Q: What does PBEsol give for AgInVF₆ (space group F4̄3m)?
A: The total magnetic moment per atom is 0.11 μB per atom.

Task: estimate the r2SCAN0 result for FeBi₂F₈ (space group C2/m).
Answer: total magnetic moment per atom 0.36 μB per atom